Computed values

Q: What does HSE06 give for a neutral Zr-on-vanadium antisite (Zr_V) in Zr2V3W (R-3m, no. 166) (24-atom cell)?
A: The electronic density of states near the Fermi level (within about 0.4 eV) is 1.058 states/eV per atom.

Q: What does optPBE-vdW give for AgRhF5 (C2/c, no. 15)?
A: The electronic density of states near the Fermi level (within about 0.4 eV) is 0.692 states/eV per atom, the spin polarisation in the vicinity of the Fermi level is -33.76 % and the largest local spin magnetic moment μ_spin is 0.456 μB.

Q: What does PBEsol give for MgIrRhAl (F-43m) (remark: doubtful)?
A: The electronic density of states near the Fermi level (within about 0.4 eV) is 0.362 states/eV per atom.

Task: estimate the optB88-vdW result for Sn substituting for Sb (site 1 of 3) in Ba2AgZn3Sb4 (C222) (1 in 12).
Answer: electronic density of states near the Fermi level (within about 0.4 eV) 0.255 states/eV per atom